Calculated properties

Fe2SiO4F in C2/c by PBE, unrelaxed => average altermagnetic spin splitting (PBE) 0.139 eV, max. AM spin splitting (DFT-PBE) 0.67 eV, direction-maximized transport spin polarization P_max (GGA-PBE) 97 %, highest magnetic moment on any atomic site at the PBE level 3.61 Bohr magnetons
Cs2MgMn2Te4 in P42/nnm by PBE, unrelaxed => average altermagnetic spin splitting (PBE) 0.047 eV, max. AM spin splitting (DFT-PBE) 0.37 eV, highest magnetic moment on any atomic site at the PBE level 4.10 Bohr magnetons
MnGaO2(OH)2 in Fdd2 by PBE, unrelaxed => average altermagnetic spin splitting (PBE) 0.084 eV, max. AM spin splitting (DFT-PBE) 0.23 eV, highest magnetic moment on any atomic site at the PBE level 3.13 Bohr magnetons
FeVO4 in I41md by PBE, unrelaxed => average altermagnetic spin splitting (PBE) 0.153 eV, max. AM spin splitting (DFT-PBE) 0.77 eV, highest magnetic moment on any atomic site at the PBE level 3.43 Bohr magnetons
WICl2 in Fdd2 by PBE, unrelaxed => average altermagnetic spin splitting (PBE) 0.043 eV, max. AM spin splitting (DFT-PBE) 0.20 eV, highest magnetic moment on any atomic site at the PBE level 1.76 Bohr magnetons
CsCrCl3 in Cc by PBE, unrelaxed => average altermagnetic spin splitting (PBE) 0.020 eV, max. AM spin splitting (DFT-PBE) 0.17 eV, highest magnetic moment on any atomic site at the PBE level 3.37 Bohr magnetons
VOBrF in P4mm by PBE, unrelaxed => average altermagnetic spin splitting (PBE) 0.043 eV, max. AM spin splitting (DFT-PBE) 0.13 eV, highest magnetic moment on any atomic site at the PBE level 0.67 Bohr magnetons
Co2(PO4)F in I41/amd by PBE, unrelaxed => average altermagnetic spin splitting (PBE) 0.079 eV, max. AM spin splitting (DFT-PBE) 0.49 eV, highest magnetic moment on any atomic site at the PBE level 2.49 Bohr magnetons
spinel MgMn2O4 in I41/amd by PBE, unrelaxed => average altermagnetic spin splitting (PBE) 0.061 eV, max. AM spin splitting (DFT-PBE) 0.19 eV, highest magnetic moment on any atomic site at the PBE level 3.10 Bohr magnetons
LiCoMnF6 in P42nm by PBE, unrelaxed => average altermagnetic spin splitting (PBE) 0.062 eV, max. AM spin splitting (DFT-PBE) 0.37 eV, highest magnetic moment on any atomic site at the PBE level 3.25 Bohr magnetons
NaCrH4 in P21 by PBE, unrelaxed => average altermagnetic spin splitting (PBE) 0.043 eV, max. AM spin splitting (DFT-PBE) 0.26 eV, highest magnetic moment on any atomic site at the PBE level 1.99 Bohr magnetons
Na2Mn2OSe2 in I4/mmm by PBE, unrelaxed => average altermagnetic spin splitting (PBE) 0.551 eV, max. AM spin splitting (DFT-PBE) 1.37 eV, highest magnetic moment on any atomic site at the PBE level 3.76 Bohr magnetons